First-principles data

According to DFT-r2SCAN, an ordered alloy with Ti on 1 of 16 Ru sites in Ru in P63/mmc (neutral Ru15Ti cell of symmetry P-6m2, in tension along [0001], other stresses relaxed) (remark: run without spin, though a magnetic state lies lower at the highest stress) has a strain energy at 1% tensile strain of 2.2 meV atom⁻¹, a strain energy at 2.5% tensile strain of 13.3 meV atom⁻¹, a strain energy at 5% tensile strain of 50.3 meV atom⁻¹, a strain energy at 7.5% tensile strain of 106.5 meV atom⁻¹, a strain energy at 10% tensile strain of 176.6 meV atom⁻¹ and a strain energy at 12.5% tensile strain of 251.6 meV atom⁻¹.